diffusion of subsurface N toward the Si-terminated tetragonal WSi2(112) surface, 9.7 N/nm² adlayer (8 per cell), initial state: weakest-bound atom at its most stable site up to 2.15 Å deep, final state: at its most stable surface site, others adsorbed throughout | RPBE + harmonic transition-state theory on rescaled rev-vdW-DF2 geometries and vibrations (remark: not checked against measurements; the layer reconstructs the surface, and other reconstructions may be lower; the highest saddle may be that of a move along the surface) | log₁₀[k(200 °C)/s⁻¹] 3.0 | log₁₀[k(300 °C)/s⁻¹] 4.8 | log₁₀[k(400 °C)/s⁻¹] 6.1
fluorine-doped silicate glass (SiOF) with 7 at% F (Si36F8O68 supercell), reaction Si-F + H2S → Si-SH + HF of one molecule with one Si-F bond, single 1.58 Å bond chosen as typical, d(Si–F) = 1.58 Å and d(Si–O) = 1.61, 1.61, 1.61 Å at the attacked Si, leaving F coordinated to 1 Si | transition-state theory on r²SCAN+rVV10 (remark: not checked against measurements; the glass is a bond-switching model; may be several orders of magnitude too high; no tunnelling or back reaction) | log10 of the first-order rate constant in s⁻¹ at 25 °C for a molecule adjacent to the bond -3.1 | log10 of the number of reactions per bond per second at 25 °C when equilibrated with the gas at 1 bar -25.2
inward transport of H at the Si-terminated hexagonal MoSi2(10-11) surface, H coverage 9.8 nm⁻² (7 atoms/cell), the most weakly held adatom going from its lowest-energy surface site to its lowest-energy site at depth ≤2.15 Å, the rest remaining adsorbed, no tunneling | BEEF-vdW + harmonic transition-state theory on rescaled rev-vdW-DF2 geometries and vibrations (remark: not checked against measurements) | log₁₀[k(200 °C)/s⁻¹] -0.9 | log₁₀[k(300 °C)/s⁻¹] 1.5 | log₁₀[k(400 °C)/s⁻¹] 3.2
inward hopping of N atoms at the TiSi(210) surface with Si/Ti termination, axes b < c < a, the most weakly bound atom of an adsorbed layer of 10.3 N atoms/nm² (10 per cell), with the others left on the surface, from its most stable site up to 2.15 Å deep to that 2.15 to 4.3 Å deep | BEEF-vdW + harmonic transition-state theory on rescaled rev-vdW-DF2 geometries and vibrations (remark: not checked against measurements; the layer reconstructs the surface, and other reconstructions may be lower) | log₁₀[k(200 °C)/s⁻¹] -7.7 | log₁₀[k(300 °C)/s⁻¹] -4.1 | log₁₀[k(400 °C)/s⁻¹] -1.5